Simulation summary

DFT (PBEsol) run on trigonal CaZn2P2 (P-3m1, no. 164), -1% isotropic strain within the (0001) plane (remark: doubtful) finished: static permittivity = 18.8
DFT (PBEsol) run on orthorhombic magnesium germanium nitride (Pna21, no. 33) finished: static permittivity = 9.2